r²SCAN run on In5N3PAs [R3m] finished: mass per unit volume = 6.089 g/cc, avg. NN distance rNN = 2.277 angstrom, lattice parameter a = 3.787 angstrom, c = 47.55 angstrom, d_avg (In site to first-shell neighbours) = 2.313 angstrom
PET-MAD-S 1.6 (machine-learned potential) run on Ba₂AgAuIn [Imm2, No. 44] finished: heat of formation = -0.57 eV per atom
r²SCAN run on LiAlSnPbO₆ [R3, No. 146] (remark: doubtful) finished: harmonic mean of the directional hole effective masses = 2.148 m_e
rVV10 run on C₇H₅NS₅ [P1̄, No. 2], -0.5% uniaxial strain along [100] (remark: doubtful) finished: harmonic mean of the directional hole effective masses = 1.641 m_e
r2SCAN+D3(BJ) run on GeIBr2 [C2/m], at 1 GPa finished: CBM effective mass = 0.86 m_e
optB88-vdW run on HfTi₂PdNi₃P₄ [Pm, No. 6], at 2 GPa finished: average DOS within approximately ±0.4 eV of the Fermi level = 0.381 states/eV per atom
MGGAC run on In₄PAsSb₂ [I4̄2m, No. 121] finished: calculated Eg = 0.94 eV
HSE run on Ti₂AlC MAX phase finished: V/N = 13.7 Å3/atom
HSE run on scheelite-type yttrium vanadate [I4₁/a, No. 88] finished: calculated smallest valence-to-conduction band gap at the same k-point = 4.488 eV, harmonic mean of the directional hole effective masses = 2.331 m_e [experiment: YVO4 (I41/amd): band gap = 3.8 eV]
r2SCAN-L run on Ta₂FeCu [P4/mmm, No. 123], on the lattice of Hf2FeCu (remark: doubtful) finished: average electron speed at the Fermi level = 2.329 10⁵ m/s
B3PW91 run on MgCd₄STe₄ [I4̄m2, No. 119], on the lattice of MgHg4STe4 finished: calculated Eg = 2.10 eV
MGGAC run on Hf₂SnSSe₅ [P3m1, No. 156] finished: CBM effective mass = 0.48 m_e
HSE run on NbWRu2Co2 [Imm2] finished: magnetic moment = 0.81 μB/atom
HSE run on WMo2Te6 [C2/m] (remark: doubtful: it includes the strain energy of another functional's geometry) finished: heat of formation = -0.14 eV per atom
GGA-PBEsol run on Ta5Cr4Ni [P4/mmm] finished: wavenumber of the lowest-lying optical phonon at the Brillouin zone centre (negative if imaginary) = 35.25 cm-1
r2SCAN+D3(BJ) run on C4H20B4Cl2N2O6 [P-1], +1.6% uniaxial strain along [010] finished: V/N = 9.3 Å3/atom
MACE-MPA-0 (machine-learned potential) run on Zr₂AuAl [I4/mmm, No. 139] finished: V/N = 19.1 Å3/atom
TM run on RuPt₂Ni₂Al₅ [P4mm, No. 99] finished: average DOS within approximately ±0.2 eV of the Fermi level = 0.382 states/eV per atom
PBEsol+DMFT run on Be₄FeSi [F4̄3m, No. 216] finished: largest long-lived d-shell local moment in the paramagnetic state = 0.000 μ_B, maximum instantaneous local moment of a d shell = 1.560 μ_B
r²SCAN run on TiTaRu₂Ga₄ [P4mm, No. 99], on the lattice of TiTaRu2Al4 finished: avg. NN distance rNN = 2.678 angstrom, d_avg (Ga site to first-shell neighbours) = 2.874 angstrom
PET-OMat-S (machine-learned potential) run on K₂ScInO₄ [P6̄m2, No. 187], -1% biaxial strain in the (0001) plane finished: strain energy per atom = 2.162 meV per atom, average in-plane normal stress (+ tensile, − compressive) = -2.421 GPa
PBEsol+SOC run on BaYCo2O5 [P4/mmm], spins alternating (001) planes finished: average DOS within approximately ±0.2 eV of the Fermi level = 1.056 states/eV per atom, largest local spin magnetic moment μ_spin = 1.912 μ_B, maximum magnitude of the site-projected orbital moment = 0.133 μ_B
GGA-PBEsol run on Cd2AlO4 [I4/mmm] finished: V/N = 11.2 Å3/atom
SG4 run on PdPt2AsTe [P21/m] finished: V/N = 18.6 Å3/atom